DFT results

| formula | symmetry | functional | average volume per atom [A^3/atom] |
|---|---|---|---|
| RbAg2RhF6 | R-3 | r²SCAN | 17 |
| NiAl5 | P-3m1 | HSE06 | 15 |
| ordered Cs0.5Rb0.5InI2 | C2 | LDA | 44 |
| ordered Mg0.5Zn0.5IrGa | P-3m1 | r²SCAN | 14 |